formula	symmetry	case	theory	remark	surface formation energy [J/m2]
(001)-oriented HgCd3Sb3As2P3 surface	No. 4	-	r2SCAN	-	0.37
(021)-oriented Li3TaO4 surface	No. 12	-	PBEsol	-	0.85
(213)-oriented AgZn2AlO4 surface	No. 121	-	r2SCAN	may be polar	1.23
(110)-oriented TaW2Si5 surface	No. 123	-	r2SCAN	-	1.93
(111)-oriented Cu3In7 surface	No. 229	-	r2SCAN	-	0.58
(01-11)-oriented Lu2O2Te surface	No. 164	-	r2SCAN	-	0.49
(001)-oriented Zr5Pb2Te surface	No. 63	-	r²SCAN+rVV10	-	1.40
KF	P63/mmc	(10-10) surface	r2SCAN	-	0.36
(101)-oriented Be2Si9S20 surface	No. 121	-	r2SCAN	-	0.08
(0001)-oriented PdCu4Cd4In surface	No. 160	-	r2SCAN	-	1.08
Ag2HgGeS4	I-42m	(105) surface	r2SCAN	-	0.39
ScP3O9	Cc	(111) surface	r2SCAN	may be polar	0.98
SrHg4Cd	P-6	(11-21) surface	r2SCAN	-	0.47
(11-22)-oriented K2CuZnSb2 surface	No. 187	-	r²SCAN+rVV10	-	0.52
(111)-oriented Ge3Te4S2 surface	No. 43	-	r2SCAN	-	0.11
(010)-oriented BePO2N surface	No. 8	-	r2SCAN	-	2.05
Os3Al2Ge3	P-4n2	(113) surface	r2SCAN	may be polar	2.12
(110)-oriented Al2MoN4 surface	No. 122	-	r2SCAN	-	1.80
(210)-oriented perovskite KTaO3 surface	-	-	r2SCAN	-	1.19
Zr6SiB11	P-62m	(10-10) surface	r2SCAN	-	2.79
(100)-oriented LiCuSi surface	No. 62	-	r2SCAN	perhaps lowered by a distortion	0.92
(120)-oriented BeGeN2 surface	No. 33	-	r²SCAN+rVV10	-	2.33
(100)-oriented Tl3BiO3 surface	No. 198	-	r2SCAN	perhaps lowered by a distortion	0.19
(0001)-oriented Zr4AsN4Br2 surface	No. 166	-	r²SCAN+rVV10	-	0.14
(110)-oriented Cs2AlTi2BO8 surface	No. 122	-	r2SCAN	-	0.74
(100)-oriented LiTi3N4 surface	No. 221	-	r2SCAN	-	1.29
(103)-oriented PbSn2Po3 surface	No. 139	-	r²SCAN+rVV10	-	0.41
(100)-oriented rock-salt ScS surface	-	-	r2SCAN	-	0.59
(2-1-13)-oriented Cu4Ti11S24 surface	No. 148	-	r2SCAN	-	0.33
ZrSe3	P21/m	(10-3) surface	r²SCAN+rVV10	-	0.33
(001)-oriented Sc2SnSbTe2 surface	No. 115	-	r²SCAN+rVV10	-	0.56
(111)-oriented NOF3 surface	No. 205	-	r2SCAN	-	0.03